Relaxed structures from a DFT study of S on Si's site at the perfect screw dislocation in Si (Fd-3m)

They can include metastable forms and reference structures, such as a clean host or a free molecule. Learned potentials proposed many of the starting structures, and made any amorphous part.

The defect in the dipole's cell (SSi575, charge +2), relaxed in r2SCAN:
576
Lattice="20.3435 -18.8596 1.9249 19.8426 18.8596 -1.9245 0 0 15.3992" pbc="T T T"
Si 28.891 9.812 -0.955
Si 13.282 8.978 -0.706
Si 26.659 9.067 -0.736
Si 13.276 6.619 -0.636
Si 15.504 9.773 -0.559
Si 24.414 13.008 -0.575
Si 17.763 5.877 -0.465
Si 24.439 5.923 -0.531
Si 19.98 6.683 -0.452
Si 19.975 9.039 -0.495
Si 22.196 9.844 -0.536
Si 15.507 12.131 -0.527
Si 22.191 12.202 -0.485
Si 17.726 12.933 -0.449
Si 17.789 3.523 -0.323
Si 17.71 15.287 -0.315
Si 19.918 16.105 -0.293
Si 19.845 18.456 -0.051
Si 13.568 -0.452 0.046
Si 15.732 0.365 -0.032
Si 32.497 0.353 0.008
Si 39.053 0.388 -0.002
Si 5.598 0.441 0.08
Si 24.631 -3.513 0.394
Si 13.502 -2.812 0.358
Si 5.487 2.786 0.357
Si 34.541 3.483 0.408
Si 26.851 -2.705 0.545
Si 28.725 0.573 0.488
Si 11.318 -3.702 0.643
Si 32.321 2.685 0.565
Si 7.719 3.51 0.606
Si 11.306 -6.022 0.718
Si 7.71 5.884 0.7
Si 29.14 -6.664 0.831
Si 30.014 6.668 0.853
Si 30.022 9.03 0.923
Si 9.056 -6.688 1.044
Si 9.925 6.652 1.045
Si 9.925 9.017 0.962
Si 31.356 -5.899 1.169
Si 27.762 6.007 1.171
Si 12.159 9.762 1.177
Si 25.547 9.847 1.236
Si 31.364 -3.507 1.27
Si 12.203 2.68 1.346
Si 27.744 3.686 1.263
Si 14.408 5.85 1.336
Si 25.547 12.212 1.299
Si 6.764 -2.665 1.378
Si 16.631 6.645 1.434
Si 23.322 6.707 1.403
Si 16.627 9.002 1.383
Si 23.319 9.064 1.371
Si 18.848 9.805 1.429
Si 14.386 12.908 1.387
Si 4.547 -3.488 1.499
Si 33.602 -2.797 1.528
Si 25.56 2.789 1.537
Si 14.423 3.49 1.487
Si 21.103 5.904 1.48
Si 18.843 12.16 1.471
Si 21.06 12.967 1.463
Si 10.285 -0.549 1.602
Si 18.912 2.736 1.635
Si 21.123 3.548 1.613
Si 21.034 15.321 1.603
Si 33.593 -0.462 1.909
Si 23.32 -0.385 1.921
Si 2.194 0.416 1.903
Si 12.404 0.355 1.881
Si 18.984 0.385 1.899
Si 25.483 0.431 1.85
Si 35.777 0.374 1.943
Si 16.778 -0.431 1.95
Si 6.676 -0.339 2.027
Si 19.158 -16.121 2.18
Si 21.37 -15.306 2.2
Si 21.27 -3.543 2.206
Si 16.829 -2.784 2.183
Si 21.347 -12.951 2.331
Si 19.085 -6.701 2.337
Si 21.302 -5.896 2.346
Si 14.617 -3.589 2.288
Si 23.479 -2.726 2.253
Si 35.68 2.716 2.279
Si 4.362 3.574 2.283
Si 16.888 -12.217 2.376
Si 23.566 -12.149 2.405
Si 16.876 -9.859 2.424
Si 23.563 -9.791 2.437
Si 19.097 -9.057 2.38
Si 14.631 -5.945 2.419
Si 14.664 -13.015 2.473
Si 25.784 -6.63 2.509
Si 10.154 -2.774 2.511
Si 12.414 -9.093 2.623
Si 25.783 -8.985 2.573
Si 12.416 -6.743 2.63
Si 28.037 -3.495 2.576
Si 31.154 3.506 2.592
Si 28.02 -5.864 2.697
Si 8.813 2.868 2.653
Si 31.155 5.869 2.709
Si 8.71 0.562 2.931
Si 28.892 9.829 2.902
Si 7.935 -5.868 3.035
Si 28.746 0.621 2.955
Si 11.058 5.85 3.038
Si 32.514 -6.743 3.094
Si 28.902 2.926 3.123
Si 26.662 9.078 3.143
Si 7.947 -3.498 3.154
Si 30.241 -2.755 3.205
Si 11.061 3.483 3.18
Si 13.282 6.634 3.222
Si 26.655 6.722 3.156
Si 13.279 8.997 3.152
Si 24.434 5.935 3.327
Si 15.506 9.776 3.292
Si 22.193 9.837 3.311
Si 15.506 12.132 3.323
Si 24.412 12.995 3.265
Si 34.727 -3.596 3.449
Si 17.756 5.87 3.383
Si 19.976 6.676 3.395
Si 19.972 9.033 3.352
Si 22.189 12.194 3.362
Si 17.724 12.937 3.404
Si 3.399 -2.719 3.482
Si 15.562 2.701 3.471
Si 17.778 3.513 3.523
Si 24.444 3.582 3.455
Si 17.706 15.292 3.538
Si 36.938 -2.786 3.551
Si 22.236 2.769 3.561
Si 19.915 16.107 3.563
Si 26.722 -0.342 3.744
Si 3.239 -0.379 3.82
Si 36.919 -0.437 3.813
Si 15.605 0.358 3.828
Si 22.271 0.42 3.828
Si 39.111 0.388 3.847
Si 19.847 18.456 3.842
Si 13.38 -0.458 3.929
Si 20.087 -0.404 3.855
Si 5.405 0.436 3.897
Si 32.512 0.371 3.88
Si 22.495 -16.094 4.099
Si 18.049 -15.335 4.144
Si 17.945 -3.57 4.124
Si 20.155 -2.754 4.1
Si 30.391 -0.54 4.138
Si 24.626 -3.492 4.236
Si 13.489 -2.803 4.207
Si 5.472 2.795 4.209
Si 18.015 -12.981 4.28
Si 24.687 -12.932 4.333
Si 20.234 -12.177 4.268
Si 20.221 -9.821 4.307
Si 22.443 -9.018 4.348
Si 15.754 -6.725 4.332
Si 22.433 -6.66 4.295
Si 17.971 -5.924 4.256
Si 34.535 3.498 4.259
Si 13.544 -12.233 4.442
Si 15.76 -9.081 4.366
Si 24.654 -5.853 4.39
Si 26.845 -2.669 4.355
Si 32.316 2.693 4.406
Si 26.91 -12.152 4.503
Si 13.541 -9.881 4.504
Si 26.908 -9.797 4.514
Si 11.258 -3.526 4.457
Si 7.657 3.684 4.492
Si 11.267 -5.902 4.555
Si 7.668 6.003 4.565
Si 29.146 -6.689 4.68
Si 30.016 6.665 4.698
Si 29.137 -9.047 4.757
Si 9.929 9.024 4.812
Si 30.02 9.026 4.77
Si 9.051 -6.666 4.903
Si 9.921 6.665 4.89
Si 31.398 -6.024 5
Si 27.794 5.919 5.043
Si 31.42 -3.705 5.055
Si 27.787 3.556 5.146
Si 12.16 9.768 5.055
Si 25.532 9.868 5.092
Si 6.774 -2.697 5.199
Si 12.213 2.65 5.225
Si 14.407 5.837 5.188
Si 16.628 8.999 5.233
Si 23.313 9.068 5.224
Si 25.533 12.223 5.156
Si 14.389 12.906 5.243
Si 4.553 -3.506 5.338
Si 14.432 3.472 5.343
Si 21.095 5.908 5.331
Si 16.631 6.64 5.286
Si 23.311 6.712 5.257
Si 18.851 9.803 5.278
Si 18.848 12.16 5.319
Si 21.067 12.969 5.312
Si 33.601 -2.812 5.37
Si 25.565 2.798 5.382
Si 8.688 0.532 5.452
Si 18.904 2.738 5.483
Si 21.114 3.554 5.464
Si 21.044 15.326 5.451
Si 33.676 -0.457 5.702
Si 6.569 -0.373 5.732
Si 18.965 0.387 5.732
Si 25.632 0.453 5.665
Si 16.776 -0.432 5.758
Si 23.426 -0.373 5.759
Si 2.207 0.415 5.812
Si 35.839 0.365 5.775
Si 12.3 0.324 5.876
Si 19.177 -16.122 6.03
Si 21.386 -15.312 6.05
Si 16.822 -2.783 6.025
Si 14.613 -3.592 6.134
Si 21.278 -3.533 6.058
Si 23.491 -2.715 6.104
Si 35.687 2.705 6.112
Si 4.361 3.574 6.141
Si 21.357 -12.956 6.181
Si 16.89 -12.207 6.228
Si 19.101 -9.049 6.233
Si 19.09 -6.694 6.191
Si 21.309 -5.888 6.198
Si 14.669 -13.006 6.329
Si 23.575 -12.155 6.256
Si 16.88 -9.851 6.277
Si 23.564 -9.799 6.286
Si 25.78 -6.658 6.35
Si 14.631 -5.947 6.261
Si 12.409 -9.085 6.448
Si 25.79 -9.019 6.416
Si 12.408 -6.728 6.433
Si 28 -3.512 6.386
Si 8.821 2.755 6.36
Si 31.128 3.491 6.436
Si 28.005 -5.876 6.531
Si 10.164 -2.884 6.504
Si 30.378 -0.592 6.63
Si 31.138 5.859 6.558
Si 28.89 9.818 6.749
Si 10.266 -0.578 6.78
Si 7.918 -5.863 6.895
Si 30.249 -2.896 6.883
Si 11.041 5.847 6.881
Si 32.514 -6.74 6.978
Si 7.917 -3.497 7.034
Si 11.029 3.478 7.002
Si 26.649 6.728 6.977
Si 13.284 8.97 7.004
Si 26.657 9.077 6.977
Si 28.914 2.778 7.054
Si 13.277 6.613 7.07
Si 15.505 9.77 7.143
Si 24.415 13.006 7.127
Si 17.762 5.877 7.237
Si 24.434 5.932 7.172
Si 19.975 9.039 7.206
Si 22.196 9.844 7.166
Si 15.509 12.128 7.173
Si 22.192 12.202 7.216
Si 34.726 -3.601 7.285
Si 3.419 -2.722 7.326
Si 15.579 2.709 7.331
Si 24.441 3.579 7.303
Si 19.981 6.683 7.25
Si 17.726 12.931 7.253
Si 36.93 -2.786 7.407
Si 22.232 2.769 7.406
Si 17.79 3.523 7.38
Si 17.707 15.286 7.384
Si 19.916 16.104 7.409
Si 32.393 0.326 7.559
Si 22.279 0.417 7.645
Si 13.569 -0.452 7.748
Si 3.375 -0.379 7.686
Si 20.074 -0.402 7.69
Si 26.633 -0.368 7.677
Si 36.878 -0.438 7.686
Si 15.733 0.366 7.672
Si 39.066 0.387 7.714
Si 19.845 18.455 7.664
Si 5.599 0.44 7.783
Si 20.149 -2.753 7.948
Si 28.758 0.536 7.864
Si 22.494 -16.091 7.964
Si 18.052 -15.335 7.987
Si 17.938 -3.564 7.972
Si 18.018 -12.982 8.126
Si 20.236 -12.178 8.113
Si 22.433 -6.665 8.145
Si 17.964 -5.92 8.105
Si 24.626 -3.508 8.083
Si 13.503 -2.811 8.06
Si 5.487 2.785 8.059
Si 34.532 3.473 8.088
Si 24.69 -12.93 8.194
Si 20.223 -9.823 8.156
Si 15.753 -9.08 8.216
Si 22.444 -9.02 8.196
Si 15.745 -6.723 8.184
Si 24.656 -5.864 8.233
Si 26.843 -2.689 8.2
Si 32.315 2.648 8.205
Si 13.528 -12.226 8.29
Si 11.319 -3.701 8.344
Si 7.718 3.509 8.307
Si 26.905 -12.131 8.402
Si 13.525 -9.862 8.351
Si 26.906 -9.781 8.39
Si 11.307 -6.02 8.42
Si 7.71 5.884 8.4
Si 29.142 -6.677 8.52
Si 30.014 6.671 8.548
Si 29.142 -9.041 8.609
Si 30.022 9.031 8.624
Si 9.055 -6.683 8.746
Si 9.925 6.653 8.745
Si 9.924 9.017 8.663
Si 31.365 -5.938 8.858
Si 31.386 -3.57 8.881
Si 27.771 5.988 8.882
Si 12.158 9.764 8.886
Si 25.546 9.849 8.947
Si 12.203 2.68 9.047
Si 27.76 3.659 8.952
Si 14.408 5.849 9.042
Si 25.547 12.213 9.005
Si 6.765 -2.666 9.079
Si 16.631 6.646 9.137
Si 23.322 6.708 9.11
Si 16.627 9.002 9.085
Si 23.319 9.065 9.075
Si 18.848 9.805 9.13
Si 14.384 12.907 9.088
Si 4.548 -3.49 9.201
Si 33.599 -2.819 9.209
Si 25.565 2.8 9.229
Si 14.423 3.49 9.191
Si 21.103 5.904 9.183
Si 18.842 12.16 9.173
Si 21.06 12.967 9.164
Si 10.285 -0.549 9.302
Si 18.914 2.736 9.339
Si 21.125 3.548 9.319
Si 21.033 15.32 9.304
Si 33.484 -0.476 9.484
Si 25.508 0.445 9.537
Si 23.34 -0.381 9.623
Si 2.194 0.416 9.612
Si 12.403 0.355 9.582
Si 18.985 0.387 9.609
Si 35.705 0.357 9.616
Si 16.779 -0.43 9.656
Si 6.678 -0.34 9.729
Si 19.162 -16.121 9.884
Si 21.374 -15.304 9.904
Si 21.271 -3.541 9.905
Si 16.829 -2.784 9.885
Si 23.482 -2.724 9.948
Si 21.35 -12.949 10.033
Si 19.086 -6.701 10.036
Si 21.304 -5.895 10.045
Si 14.618 -3.589 9.99
Si 35.656 2.698 9.963
Si 4.363 3.576 9.985
Si 16.884 -12.22 10.073
Si 23.569 -12.145 10.107
Si 16.875 -9.861 10.124
Si 23.567 -9.785 10.137
Si 19.097 -9.057 10.08
Si 14.631 -5.945 10.12
Si 14.66 -13.024 10.164
Si 25.791 -6.618 10.204
Si 28.01 -3.475 10.242
Si 10.154 -2.773 10.212
Si 31.156 3.485 10.24
Si 12.414 -9.092 10.324
Si 25.79 -8.978 10.271
Si 12.416 -6.742 10.331
Si 28.775 0.525 10.33
Si 28.037 -5.857 10.385
Si 8.813 2.869 10.353
Si 31.149 5.85 10.397
Si 8.711 0.563 10.631
Si 28.894 9.824 10.605
Si 7.936 -5.868 10.738
Si 11.058 5.852 10.738
Si 32.51 -6.741 10.798
Si 30.262 -2.842 10.797
Si 28.936 2.817 10.787
Si 26.667 9.065 10.848
Si 7.947 -3.498 10.856
Si 11.061 3.485 10.88
Si 13.281 6.639 10.926
Si 26.666 6.703 10.863
Si 13.277 9.003 10.859
Si 24.441 5.93 11.031
Si 15.505 9.78 10.994
Si 22.192 9.837 11.014
Si 15.502 12.136 11.025
Si 24.41 12.999 10.966
Si 34.721 -3.597 11.135
Si 17.756 5.87 11.085
Si 19.975 6.677 11.096
Si 19.972 9.033 11.053
Si 22.189 12.194 11.063
Si 17.721 12.939 11.104
Si 36.93 -2.787 11.249
Si 3.398 -2.719 11.182
Si 15.562 2.7 11.172
Si 17.778 3.513 11.225
Si 24.458 3.576 11.159
Si 17.7 15.294 11.237
Si 22.247 2.767 11.264
Si 19.91 16.108 11.262
S 30.368 -0.625 11.423
Si 26.791 -0.361 11.401
Si 3.244 -0.379 11.522
Si 36.856 -0.437 11.498
Si 32.456 0.33 11.507
Si 15.602 0.357 11.529
Si 22.298 0.417 11.537
Si 39.07 0.384 11.545
Si 19.835 18.457 11.53
Si 13.378 -0.459 11.629
Si 20.105 -0.404 11.56
Si 5.408 0.437 11.598
Si 22.495 -16.093 11.803
Si 18.032 -15.346 11.841
Si 17.948 -3.571 11.825
Si 20.16 -2.755 11.802
Si 24.624 -3.494 11.931
Si 13.489 -2.803 11.908
Si 5.474 2.796 11.909
Si 34.502 3.45 11.949
Si 18.005 -12.99 11.978
Si 24.689 -12.929 12.033
Si 20.227 -12.182 11.967
Si 20.219 -9.825 12.007
Si 22.442 -9.019 12.048
Si 15.753 -6.729 12.032
Si 22.434 -6.661 11.994
Si 17.971 -5.926 11.955
Si 26.845 -2.676 12.045
Si 13.538 -12.247 12.134
Si 15.756 -9.087 12.065
Si 24.658 -5.854 12.088
Si 32.249 2.659 12.089
Si 26.911 -12.147 12.202
Si 13.538 -9.892 12.203
Si 26.91 -9.79 12.213
Si 11.258 -3.527 12.158
Si 7.659 3.688 12.192
Si 11.266 -5.903 12.256
Si 7.67 6.008 12.265
Si 29.141 -6.676 12.38
Si 30.021 6.641 12.395
Si 29.14 -9.038 12.456
Si 9.927 9.033 12.513
Si 30.022 9.009 12.469
Si 9.052 -6.67 12.605
Si 9.922 6.672 12.589
Si 31.382 -5.979 12.689
Si 31.425 -3.637 12.749
Si 27.814 5.858 12.735
Si 27.827 3.469 12.84
Si 12.151 9.796 12.751
Si 25.533 9.868 12.788
Si 6.774 -2.696 12.899
Si 12.213 2.65 12.924
Si 14.408 5.835 12.887
Si 16.628 9.001 12.932
Si 23.314 9.065 12.924
Si 25.533 12.223 12.854
Si 14.384 12.913 12.944
Si 4.553 -3.504 13.038
Si 14.431 3.472 13.043
Si 21.097 5.906 13.03
Si 16.63 6.641 12.986
Si 23.314 6.707 12.957
Si 18.85 9.805 12.977
Si 18.847 12.162 13.018
Si 21.066 12.971 13.011
Si 33.615 -2.818 13.074
Si 25.586 2.779 13.084
Si 21.043 15.327 13.148
Si 8.69 0.533 13.151
Si 18.907 2.736 13.182
Si 21.118 3.552 13.163
Si 33.564 -0.476 13.405
Si 6.572 -0.372 13.432
Si 18.967 0.385 13.428
Si 25.72 0.44 13.363
Si 16.777 -0.435 13.455
Si 23.481 -0.377 13.459
Si 2.199 0.415 13.505
Si 35.762 0.36 13.464
Si 12.298 0.324 13.575
Si 19.163 -16.126 13.728
Si 21.376 -15.315 13.749
Si 16.822 -2.785 13.724
Si 14.612 -3.595 13.833
Si 21.286 -3.534 13.759
Si 23.504 -2.719 13.809
Si 35.662 2.699 13.814
Si 4.36 3.575 13.839
Si 21.353 -12.959 13.88
Si 16.871 -12.229 13.926
Si 19.094 -9.059 13.932
Si 19.088 -6.7 13.889
Si 21.31 -5.891 13.897
Si 14.643 -13.039 14.024
Si 23.573 -12.155 13.956
Si 16.87 -9.866 13.976
Si 23.564 -9.799 13.986
Si 14.63 -5.951 13.96
Si 12.407 -9.094 14.146
Si 25.791 -9.016 14.117
Si 12.407 -6.735 14.133
Si 25.78 -6.654 14.053
Si 27.973 -3.499 14.096
Si 8.822 2.757 14.059
Si 28.005 -5.868 14.235
Si 10.163 -2.883 14.204
Si 31.127 3.462 14.164
Si 31.138 5.842 14.265
Si 10.265 -0.577 14.48
Si 7.919 -5.864 14.594
Si 30.22 -2.886 14.586
Si 11.041 5.85 14.578
Si 32.497 -6.698 14.68
Si 7.917 -3.498 14.733
Si 11.029 3.481 14.701
Si 26.655 6.714 14.653
Si 28.933 2.739 14.806
Si 34.723 -3.595 15.005
Si 3.417 -2.72 15.024
Si 15.579 2.707 15.028
Si 24.452 3.568 15.001
Si 36.929 -2.783 15.109
Si 22.238 2.765 15.102
Si 30.467 -0.681 15.155
Si 22.291 0.412 15.33
Si 3.373 -0.376 15.379
Si 20.082 -0.405 15.379
Si 26.663 -0.389 15.428
Si 36.857 -0.435 15.369
Si 20.152 -2.755 15.646
Si 22.491 -16.091 15.661
Si 18.035 -15.344 15.685
Si 17.94 -3.566 15.67
Si 18.008 -12.989 15.824
Si 20.228 -12.183 15.811
Si 22.431 -6.668 15.845
Si 17.963 -5.923 15.804
Si 24.69 -12.929 15.892
Si 20.219 -9.828 15.854
Si 15.75 -9.085 15.915
Si 22.441 -9.024 15.895
Si 15.744 -6.727 15.882
Si 24.653 -5.869 15.938
Si 13.525 -12.239 15.992
Si 13.523 -9.871 16.05
Si 26.906 -12.128 16.101
Si 26.907 -9.776 16.092
Si 29.143 -9.032 16.31
